Formula & Case & Functional & Mo 3d5/2 binding energy (referenced to the Fermi level, calibrated to one measured line) [eV] & ΔBE(Mo 3d5/2) vs. the substrate peak [eV] \\
\hline
Mo(110), with half a layer of O in threefold hollows (2×1) & surface Mo atom (bonded to O and 10 Mo, and to O of the adsorbate; 1.1 Å below the adsorbate-free surface's top heavy atom) beside intact adsorbed iPrOH, coverage 0.89 per nm² & PBEsol ΔSCF on r2SCAN+rVV10 geometries & 228.15 & 0.25 \\